Calculated properties

Compound & Space group & System & Functional & Remark & Result \\
\hline
InGaZnO$_4$ (amorphous, low density, 5.24 g/cm³) & - & Ga atom (bonded to 4 O at 1.83 to 1.90 Å), pristine, quenched model 7 & HSE06 on r2SCAN geometries & such values missed their lab check; a learned potential made the glass & ⁷¹Ga quadrupole coupling C_Q (eQV_zz/h) -16.7 MHz \\
GaAs (gallium arsenide) & F$\bar{4}$3m, cubic & ordered alloy with C substituting for 1 of 8 As atoms, F$\bar{4}$3m Ga$_8$As$_7$C simulation cell, zero net charge & r2SCAN & - & mean lattice parameter ⟨a⟩ (host-cell basis) 5.530 Å; ΔV per C atom vs. the undoped host -26.3 Å^3 \\
ZnI$_2$/Mo(110) & - & - & rev-vdW-DF2 & this method missed its lab check on binding energies; a bond is so stretched that an adsorbate may be little more than its pieces; some starts fell apart, so it may be short-lived & adsorption Gibbs free energy ΔG$_{ads}$(T, p) at T = 200 °C and p = 10 Pa, harmonic approximation -2.52 eV; adsorption Gibbs free energy ΔG$_{ads}$(T, p) at T = 300 °C and p = 10 Pa, harmonic approximation -2.27 eV; adsorption Gibbs free energy ΔG$_{ads}$(T, p) at T = 400 °C and p = 10 Pa, harmonic approximation -2.03 eV \\
pristine ruthenium (0001) substrate & - & surface Ru atom (bonded to H and 9 Ru, and to C of the adsorbate; level with the adsorbate-free surface's top heavy atom; one of 4 alike) beside intact adsorbed Mo(C6H6)2, surface concentration Γ = 0.99 nm⁻² & r2SCAN ΔSCF on r2SCAN+rVV10 geometries & its lab check passed, but had no case like this; partly dissociated, with a bond stretched by over 18%; at best metastable, as a reacted form is lower & Ru 3d5/2 XPS peak position on a Fermi-referenced binding-energy scale calibrated with one measured line 279.65 eV; Ru 3d5/2 BE shift from the substrate signal -0.34 eV; Ru 3d5/2 initial-state shift vs. the substrate line -0.29 eV; Ru 3d5/2 core-level shift from the substrate line (final-state part only) -0.05 eV \\